Calculated properties

[ωB97M-V//ωB97X-D3(BJ)] gaseous InMe2(NHMe), name: dimethyl(methylamido)indium: In 5p share of the extra electron's orbital in the relaxed anion = 43 %, In 5s share of the extra electron's orbital in the relaxed anion = 20 %, C 2p share of the extra electron's orbital in the relaxed anion = 8 %, N 2p share of the extra electron's orbital in the relaxed anion = 8 %, H 1s share of the extra electron's orbital in the relaxed anion = 5 %, share of the extra electron's orbital in the relaxed anion that lies outside the free atoms' occupied shells = 11 %
[ωB97M-V//ωB97X-D3(BJ)] gaseous InH3, name: indium trihydride: In 5p share of the extra electron's orbital in the relaxed anion = 76 %, In 5s share of the extra electron's orbital in the relaxed anion = 12 %, H 1s share of the extra electron's orbital in the relaxed anion = 9 %, root-mean-square radius of the extra electron's orbital in the relaxed anion = 2.2 Å
[ωB97M-V//ωB97X-D3(BJ)] gaseous In(OSiH3), name: (siloxo)indium: In 5p share of the extra electron's orbital in the relaxed anion = 96 %, root-mean-square radius of the extra electron's orbital in the relaxed anion = 2.8 Å
[ωB97M-V//ωB97X-D3(BJ)] gaseous InEt2Cl, name: chlorodiethylindium: In 5p share of the extra electron's orbital in the relaxed anion = 46 %, In 5s share of the extra electron's orbital in the relaxed anion = 22 %, C 2p share of the extra electron's orbital in the relaxed anion = 14 %, Cl 3p share of the extra electron's orbital in the relaxed anion = 4 %, share of the extra electron's orbital in the relaxed anion that lies outside the free atoms' occupied shells = 7 %, root-mean-square radius of the extra electron's orbital in the relaxed anion = 2.2 Å
[ωB97M-V//ωB97X-D3(BJ)] gaseous InMe(SiMe3), name: methyl(trimethylsilyl)indium: In 5p share of the extra electron's orbital in the relaxed anion = 43 %, In 5s share of the extra electron's orbital in the relaxed anion = 25 %, Si 3p share of the extra electron's orbital in the relaxed anion = 10 %, C 2p share of the extra electron's orbital in the relaxed anion = 8 %, share of the extra electron's orbital in the relaxed anion that lies outside the free atoms' occupied shells = 5 %, root-mean-square radius of the extra electron's orbital in the relaxed anion = 2.4 Å
[ωB97M-V//ωB97X-D3(BJ)] gaseous InH(OH), name: hydrido(hydroxo)indium: In 5p share of the extra electron's orbital in the relaxed anion = 41 %, In 5s share of the extra electron's orbital in the relaxed anion = 31 %, H 1s share of the extra electron's orbital in the relaxed anion = 21 %, root-mean-square radius of the extra electron's orbital in the relaxed anion = 2.1 Å
[ωB97M-V//ωB97X-D3(BJ)] gaseous InEt(hmds), name: (bis(trimethylsilyl)amido)(ethyl)indium: In 5p share of the extra electron's orbital in the relaxed anion = 31 %, In 5s share of the extra electron's orbital in the relaxed anion = 26 %, C 2p share of the extra electron's orbital in the relaxed anion = 26 %, N 2p share of the extra electron's orbital in the relaxed anion = 5 %, H 1s share of the extra electron's orbital in the relaxed anion = 4 %, root-mean-square radius of the extra electron's orbital in the relaxed anion = 2.3 Å
[ωB97M-V//ωB97X-D3(BJ)] gaseous InMe(NH2)2, name: diamido(methyl)indium: In 5p share of the extra electron's orbital in the relaxed anion = 35 %, In 5s share of the extra electron's orbital in the relaxed anion = 24 %, N 2p share of the extra electron's orbital in the relaxed anion = 16 %, C 2p share of the extra electron's orbital in the relaxed anion = 6 %, share of the extra electron's orbital in the relaxed anion that lies outside the free atoms' occupied shells = 13 %, root-mean-square radius of the extra electron's orbital in the relaxed anion = 2.4 Å
[ωB97M-V//ωB97X-D3(BJ)] gaseous InMe2Ph, name: dimethyl(phenyl)indium: In 5p share of the extra electron's orbital in the relaxed anion = 52 %, In 5s share of the extra electron's orbital in the relaxed anion = 19 %, C 2p share of the extra electron's orbital in the relaxed anion = 13 %, H 1s share of the extra electron's orbital in the relaxed anion = 5 %, share of the extra electron's orbital in the relaxed anion that lies outside the free atoms' occupied shells = 8 %, root-mean-square radius of the extra electron's orbital in the relaxed anion = 2.4 Å
[ωB97M-V//ωB97X-D3(BJ)] gaseous InCl(NMe3), name: chloro(trimethylamine)indium: In 5p share of the extra electron's orbital in the relaxed anion = 94 %, root-mean-square radius of the extra electron's orbital in the relaxed anion = 2.9 Å
[ωB97M-V//ωB97X-D3(BJ)] gaseous InMe2Et, name: ethyldimethylindium: In 5p share of the extra electron's orbital in the relaxed anion = 55 %, In 5s share of the extra electron's orbital in the relaxed anion = 18 %, C 2p share of the extra electron's orbital in the relaxed anion = 10 %, H 1s share of the extra electron's orbital in the relaxed anion = 6 %, share of the extra electron's orbital in the relaxed anion that lies outside the free atoms' occupied shells = 8 %, root-mean-square radius of the extra electron's orbital in the relaxed anion = 2.4 Å
[ωB97M-V//ωB97X-D3(BJ)] gaseous InMe2I, name: iododimethylindium: In 5p share of the extra electron's orbital in the relaxed anion = 41 %, In 5s share of the extra electron's orbital in the relaxed anion = 24 %, C 2p share of the extra electron's orbital in the relaxed anion = 12 %, I 5p share of the extra electron's orbital in the relaxed anion = 8 %, share of the extra electron's orbital in the relaxed anion that lies outside the free atoms' occupied shells = 9 %, root-mean-square radius of the extra electron's orbital in the relaxed anion = 2.3 Å